Simulation summary

According to r2SCAN, rhombohedral Ti4Ta4C5N3 (R-3m) has a density ρ of 10.14 g/cc, an E_coh per atom of 7.63 eV atom⁻¹ and a N(EF) of 0.331 per eV per atom.

At the HSE06 level, BaZn2N2 (I41/amd) shows a calculated bandgap of 1.9 eV.

At the r2SCAN level, MgZnTi2O6 (R3) shows a cell volume per atom of 10 Å3/atom.

At the HSE06 level, triclinic Sn4WO11 (P-1) shows a calculated bandgap of 3.6 eV.